{"formula": "Cs2PdBi2", "sg": "Cmcm", "case": "(130) surface, ending in Cs over half a plane of Bi and Cs, from the bulk band edges", "xc": "HSE06 hybrid DFT", "electron affinity [eV]": 1.84}